First-principles data

r²SCAN predicts that Ti5Si (P-62m) has an orbital-resolved DOS at E_F for Ti 3d (eV⁻¹ per Ti atom) of 1.09 and an orbital-resolved DOS at E_F for Si 3p (eV⁻¹ per Si atom) of 0.24.